First-principles data

Y3Sc2BN6 (Cm) / r²SCAN / electron effective mass m* 0.48 m_e
barium zirconium tin oxide (Ba2ZrSnO6) (P4/mmm), on the lattice of Pb2ZrSnO6 / mBJ / electron effective mass m* 0.36 m_e
fersmite (calcium metaniobate), +1.5% biaxial strain in the (001) plane / LDA (remark: doubtful) / electron effective mass m* 8.36 m_e
scandium zinc gallium oxide (ScZnGaO4) (R3m) / LDA / electron effective mass m* 0.26 m_e
potassium lanthanum tin oxide (KLaSn2O6) (P4/mmm) / GGA-PBEsol / electron effective mass m* 0.21 m_e
Pb2TiSnO6 (Pmm2), +1.8% shear strain between [010] and [001] / r²SCAN / electron effective mass m* 0.64 m_e
aluminium arsenide (AlAs) / WC / electron effective mass m* 0.32 m_e; vs expt.: electron mass 0.35 m_e (zincblende, 300 K)
Ga5AlP6 (P31m) / GGA-PBEsol (remark: doubtful) / electron effective mass m* 0.29 m_e
Ga2AlBN4 (Pm) / vdW-DF / electron effective mass m* 0.32 m_e
InGaSeTe, sheet, -1.2% biaxial strain in its plane / SCAN / electron effective mass m* 0.16 m_e
GaVO4 (Cmmm), at 10 GPa / GGA-PBEsol / electron effective mass m* 0.75 m_e
SnSi5C6 (P3m1), +2.4% biaxial strain in the (0001) plane / PBE+D3 / electron effective mass m* 0.40 m_e